First-principles data

Calculations on the gas-phase protolysis Rh(C2H4)2Cp + HCl → Rh(C2H4)2Cl + CpH with ωB97M-V//ωB97X-D3(BJ) (remark: this method missed its lab check on transition metals' reaction enthalpies) yield an enthalpy change of the reaction at 298 K of 91.0 kJ mol⁻¹, a ΔG_rxn (100 °C, 1 bar) of 78.3 kJ mol⁻¹, a ΔG_rxn (200 °C, 1 bar) of 74.9 kJ mol⁻¹, a ΔG_rxn (300 °C, 1 bar) of 71.6 kJ mol⁻¹ and a ΔG_rxn (400 °C, 1 bar) of 68.5 kJ mol⁻¹.